DFT results

Within MP2 (PySCF, basis: jun-cc-pV(Q+d)Z), (HO)<sub>3</sub>Si–OSiH<sub>3</sub> + HF is found to have a ΔE of -0.148 eV.
COF2 leaving F3Si-OCF3 was studied in CCSD(T) (PySCF, jul-cc-pV(D+d)Z), where its ΔE equals -0.200 eV.
Within CCSD(T) (PySCF, jul-cc-pV(D+d)Z), the reaction of HF with the F<sub>2</sub>Si unit of an H-terminated Si<sub>3</sub>O<sub>3</sub> ring is found to have a ΔE of -0.432 eV.
CF2 leaving F3Si-CF3 was studied in B3LYP-D4 (Psi4), where its ΔE equals 0.541 eV.
(HO)<sub>3</sub>Si–OSi(OH)<sub>3</sub> + HF was studied in MP2 (PySCF, basis: jun-cc-pV(Q+d)Z), where its ΔE equals -0.082 eV.